DFT results

Task: estimate the LAK ΔSCF on r2SCAN geometries result for a Zn atom (with a share of the trapped electrons; neighbours O at 2.04, 2.07 and 2.11 Å; nearest metal Zn at 2.67 Å; 1.57 Å from the defect) at an O vacancy with one H 3.4 Å away (charge -1; as H on metal; the missing O was bonded to 1 Ga and 2 Zn; the metals nearest to the vacant site are Zn at 1.6 Å, Zn at 1.7 Å, Zn at 2.1 Å, Zn at 2.2 Å and Zn at 3.3 Å) in amorphous InGaZnO_x (In/Ga/Zn molar ratio 1/1/4) (remark: not checked against measurements; a learned potential made the glass; it may ionize in a larger cell; metals trap two of the electrons, and in HSE06 such forms are almost never as stable as charge +1; includes a lasting rearrangement of the glass; without the cell's charged background, about 0.2 eV higher per unit of positive charge).
Answer: Zn 2p core-level binding energy shift relative to the Zn average in the defect-free film -0.03 eV